Simulation summary

PZT 50/50 in No. 123 / PBE (remark: doubtful: it includes the strain energy of another functional's geometry) / formation enthalpy -2.33 eV atom⁻¹
MnTlCs2Cl6 in No. 225 / revPBE (remark: doubtful: it includes the strain energy of another functional's geometry) / formation enthalpy -1.38 eV atom⁻¹